Q: What does DFT-HSE06 give for Pt incorporated on the Ca sublattice in CaGeO3 perovskite [Pnma, orthorhombic] (1-in-8 replacement)?
A: The substitution energy is 8.20 eV.

Q: What does MACE-MPA-0 (machine-learned potential) give for Sn incorporated on the In sublattice in InMg3 [P63/mmc, hexagonal] (1-in-12 replacement)?
A: The substitution energy is -0.15 eV.